Calculated properties

With r2SCAN+D3(BJ), we obtain for Li₂CaMgBr₅Cl (#1) an average electron effective mass of 0.36 m0. Calculations on In2AlGaO6 (Cm) with r2SCAN+D3(BJ) yield an average electron effective mass of 0.28 m0. Calculations on LiTaRuGe (#216) with WC yield an average electron effective mass of 0.38 m0. Calculations on HgCaC₄N₄S₄ (#82) with HSE06 yield an average electron effective mass of 1.51 m0. Calculations on CsRbLi₂Te₂ (#99) with TASK yield an average electron effective mass of 0.60 m0. Calculations on Na₂HgGeSe₄ (#121) with PBEsol yield an average electron effective mass of 0.34 m0. With SG4, we obtain for FrCdCl3 (Pm-3m) an average electron effective mass of 0.24 m0. Calculations on Cs3BrCl2 (Cmcm) with r2SCAN yield an average electron effective mass of 0.42 m0. Calculations on Ba₂SrSb₂ (#164) with PBEsol (remark: doubtful: the gap is so narrow that the bands may be inverted) yield an average electron effective mass of 0.33 m0. Calculations on Mg6Se2TeS3 (P1) with PBEsol+D3(BJ) yield an average electron effective mass of 0.21 m0. With r2SCAN+rVV10, we obtain for CsLiMgTe2 (C2/m) an average electron effective mass of 0.29 m0. With PBEsol, we obtain for SiN₃Cl (#11) an average electron effective mass of 1.54 m0. With r2SCAN, we obtain for Mg4AlGa3As4O4 (P1) an average electron effective mass of 0.21 m0. With PBEsol, we obtain for NaAlS₂ (#119) an average electron effective mass of 0.26 m0. Calculations on Ag2HgGeS3Te (Cm) with HSE06 yield an average electron effective mass of 0.13 m0. With LDA, we obtain for Zn₄SSe₂Te (#25) an average electron effective mass of 0.10 m0. Calculations on RbBaSbCl₆ (#149) with AM05 yield an average electron effective mass of 1.51 m0. Calculations on Al4NP3 (Cm) with vdW-DF-cx (remark: doubtful) yield an average electron effective mass of 0.38 m0. With r2SCAN, we obtain for ordered InP₀.₈Sb₀.₂ (#82) an average electron effective mass of 0.06 m0. Calculations on SrAg2S2 (P-3m1) with optB88-vdW yield an average electron effective mass of 0.15 m0. Calculations on CuAgCdSnSTe₃ (#1) with HSE06 yield an average electron effective mass of 0.09 m0. With HSE06, we obtain for MgHgSnPbP₄ (#82) an average electron effective mass of 0.07 m0. With r2SCAN, we obtain for RbAgCaH4 (I4mm) an average electron effective mass of 1.11 m0. With mBEEF, we obtain for TiSi₃C₄ (#156) an average electron effective mass of 0.93 m0.